K2MgGeSe3S [Cm]
functional: vdW-DF2
mixing enthalpy with respect to I-42m K2MgGeSe4 and I-42m K2MgGeS4: 4.677 meV per atom

K2MgGeSe2S2 [C2]
functional: r2SCAN+rVV10
mixing enthalpy with respect to I-42m K2MgGeSe4 and I-42m K2MgGeS4: 5.810 meV per atom